DFT results

GGA-PBEsol predicts that the silver thallium telluride AgTlTe [P-6m2, No. 187] has a frequency of the lowest Γ-point optical mode (negative values denote imaginary frequencies) of 17.38 1/cm.